| compound | system | theory | remark | result |
|---|---|---|---|---|
| clean m-HfO2(001) | Si atom (bonded to 3 H and Si, and to O and Hf of the surface) of intact adsorbed Si2H6, adsorption density 0.95 nm⁻² | HSE06 ΔSCF on r²SCAN+rVV10 geometries | not checked against measurements; the surface is metastable, as it has a lower form; at best metastable, as a reacted form is lower; a bond of the surface opens | Si 2p3/2 binding energy minus that of Si bonded to 3 H and Si in gaseous Si2H6 0.44 eV |
| gaseous (dimethylamino)silane (SiH3(NMe2)) | Si atom (bonded to 3 H and N), isolated molecule | all-electron r²SCAN ΔSCF on r²SCAN+rVV10 geometries | - | Si 2p3/2 core-level shift with respect to Si bound to 4 H atoms in gaseous SiH4 -0.44 eV |
| clean (0001) surface of ruthenium | Si atom (bonded to C and 3 Cl) of intact adsorbed SiMeCl3, adsorption density 0.99 nm⁻² | RPBE ΔSCF on r²SCAN+rVV10 geometries | not checked against measurements; at best metastable, as a reacted form is lower | core-level Si 2p3/2 binding-energy shift (relative to Si bonded to C and 3 Cl in gaseous SiMeCl3, after adding the adsorbate-free surface's work function) -1.41 eV |
| AlN(0001) with 0.75 ML OH and 0.25 ML H2O together capping every top Al atom | Si atom (bonded to 2 H and 2 Cl, and to O of the surface) of intact adsorbed SiH2Cl2, adsorption density 1.00 nm⁻² | HSE06 ΔSCF on r²SCAN+rVV10 geometries | not checked against measurements; the slab has an unscreened polarization field; the surface is metastable, as it has a lower form; at best metastable, as a reacted form is lower; a bond of the surface opens | chemical shift of the silicon 2p3/2 binding energy relative to Si with 2 H and 2 Cl neighbours in SiH2Cl2 vapour -2.45 eV |
| Si0.5Ge0.5(100), with OH on each dimer's Si and H on its Ge, on alternate sides of the row | Si atom (in Cl3Si; bonded to 3 Cl, and to O of the surface) of reacted SiHCl3 (split into Cl3HOSi (with OH from the slab, with no bond to the surface) and H (on Si)), coverage 0.82 per nm² | HSE06 ΔSCF on r²SCAN+rVV10 geometries | not checked against measurements; one random arrangement of the alloy; other products may be lower | Si 2p3/2 core-electron binding energy shift (ΔCEBE) from Si attached to H and 3 Cl in gaseous SiHCl3 -1.32 eV |
| bare Cu2O(111) | Si atom (in C3H9Si; bonded to 3 C, and to O of the surface) of reacted SiHMe3 (split into C3H9Si (on O) and OH (with O from the slab, with no bond to the surface)), coverage 0.81 per nm² | r²SCAN ΔSCF on r²SCAN+rVV10 geometries | not checked against measurements; another termination may be more stable; the surface is metastable, as it has a lower form; includes a rearrangement of the slab; other products may be lower | core-level Si 2p3/2 binding-energy shift (relative to Si bonded to H and 3 C in gaseous SiHMe3) 0.53 eV; initial-state part of the Si 2p3/2 shift (relative to Si bonded to H and 3 C in gaseous SiHMe3) 1.75 eV; final-state (screening) part of the Si 2p3/2 shift (relative to Si bonded to H and 3 C in gaseous SiHMe3) -1.22 eV |
| SH/H-terminated Ge(100)-(2×1) (one of each per dimer, all SH on the same side of the dimer row) | Si atom (in SiH3; bonded to 3 H, and to S of the surface) of the adsorbed product of the step S-H* + SiH3(NiPr2) → S-SiH3* + HNiPr2, adsorption density 0.78 nm⁻² | PBEsol ΔSCF on r²SCAN+rVV10 geometries | not checked against measurements; the product may have lower forms | chemical shift of the silicon 2p3/2 binding energy relative to silicon bound to 3 H and N in SiH3(NiPr2) vapour -0.78 eV |
| clean (110) surface of tungsten | Si atom (in SiH; bonded to H, and to 4 W of the surface) of the adsorbed product of the step SiH3* → SiH2* + H* (earlier: SiH4 dissociates at its bond to H), adsorption density 0.88 nm⁻² | r²SCAN ΔSCF on r²SCAN+rVV10 geometries | not checked against measurements; the product may have lower forms | shift in Si 2p3/2 core ionisation energy (binding energy plus adsorbate-free surface work function) relative to silicon attached to 4 H in SiH4 gas -2.95 eV; initial-state Si 2p3/2 binding energy shift (vs. Si bound to 4 H in gaseous SiH4, work function of the adsorbate-free surface added) 1.00 eV; final-state (FS) term of the Si 2p3/2 CLS (ref. Si bound to 4 H in SiH4 gas, adsorbate-free surface WF added) -3.95 eV |
| alpha-quartz SiO2(0001) bearing 9.7 geminal silanol groups per square nanometer | Si atom (in Cl5Si2; bonded to 2 Cl and Si, and to O of the surface) of the adsorbed product of the step O-H* + Si2Cl6 → O-Si(SiCl3)Cl2* + HCl (SiCl3 = trichlorosilyl), adsorption density 0.70 nm⁻² | r²SCAN ΔSCF on r²SCAN+rVV10 geometries | not checked against measurements; the product may have lower forms | Si 2p3/2 binding energy minus that of Si bonded to 3 Cl and Si in gaseous Si2Cl6 -0.61 eV; initial-state contribution to the Si 2p3/2 core-level shift relative to Si bonded to 3 Cl and Si in gas-phase Si2Cl6 -0.09 eV; Si 2p3/2 BE shift due to final-state effects (ref. Si bound to 3 Cl and Si in Si2Cl6 vapour) -0.52 eV |
| hydroxylated anatase TiO2(001) at a terminal OH coverage of 4.7 nm⁻² | Si atom (in C4H12NSi; bonded to 2 H and N, and to O of the surface) of the adsorbed product of the step O-H* + SiH2(NEt2)2 → O-SiH2(NEt2)* + HNEt2, adsorption density 0.78 nm⁻² | PBEsol ΔSCF on r²SCAN+rVV10 geometries | not checked against measurements; the real surface's full reconstruction is left out; the product may have lower forms | Si 2p3/2 XPS binding-energy shift referenced to Si bonded to 2 H and 2 N in gaseous H2Si[N(C2H5)2]2 0.14 eV |
| bare Al(111) | Si atom (in SiH3; bonded to 3 H, and to Al of the surface) of the adsorbed product of the step SiH3(NiPr2) → SiH3* + NiPr2*, coverage 0.91 per nm² | r²SCAN ΔSCF on r²SCAN+rVV10 geometries | not checked against measurements; the product may have lower forms | ΔBE(Si 2p3/2) vs. Si bonded to 3 H and N in SiH3(NiPr2)(g) (adsorbate-free surface work function added) -2.97 eV; initial-state part of the Si 2p3/2 shift (relative to Si bonded to 3 H and N in gaseous SiH3(NiPr2), after adding the adsorbate-free surface's work function) -0.16 eV; final-state (screening) part of the Si 2p3/2 shift (relative to Si bonded to 3 H and N in gaseous SiH3(NiPr2), after adding the adsorbate-free surface's work function) -2.81 eV |
| bare TiN(100) | Si atom (in Cl3Si; bonded to 3 Cl, and to Ti of the surface; one of 2 alike) of the adsorbed product of the step Si2Cl6 → SiCl3* + SiCl3* (SiCl3 = trichlorosilyl), coverage 0.86 per nm² | PBEsol ΔSCF on r²SCAN+rVV10 geometries | not checked against measurements; the product may have lower forms | vacuum-referenced Si 2p3/2 binding-energy shift (work function of the adsorbate-free surface added) vs. gas-phase Si2Cl6 (Si bonded to 3 Cl and Si) -4.29 eV |